Calculations on CaAuGa2Al [Imm2] with r2SCAN yield a volume of 20 Å³/atom.
Calculations on CaPb<sub>2</sub>Cl<sub>6</sub> [P4<sub>2</sub>/mnm] with r2SCAN+rVV10 yield a volume of 31 Å³/atom.
Calculations on C<sub>17</sub>H<sub>17</sub>N<sub>3</sub>Zn [C2/c] with r2SCAN+rVV10 yield a volume of 9 Å³/atom.
With r2SCAN, we obtain for NdPtSi [I4<sub>1</sub>md] a volume of 21 Å³/atom.
Calculations on NaPuSn2Br8 [P-1] with r2SCAN+rVV10 yield a volume of 34 Å³/atom.
Calculations on Cu2AuZnAl [P21/m] with r2SCAN yield a volume of 15 Å³/atom.
Calculations on Sr<sub>5</sub>Al<sub>2</sub>Sb<sub>6</sub> [Pbam] with r2SCAN+rVV10 yield a volume of 33 Å³/atom.
With r2SCAN, we obtain for GdTb(PO<sub>4</sub>)<sub>2</sub> [I-4m2] a volume of 12 Å³/atom.
Calculations on CuCdSnO4 [Imma] with r2SCAN yield a volume of 13 Å³/atom.
With r2SCAN, we obtain for Y2AgIn [P4/mmm] a volume of 25 Å³/atom.
With r2SCAN, we obtain for Sc3CuSi2 [Pnma] a volume of 18 Å³/atom.
Calculations on Rb2Pm2PaSe6 [C2/m] with r2SCAN+rVV10 yield a volume of 34 Å³/atom.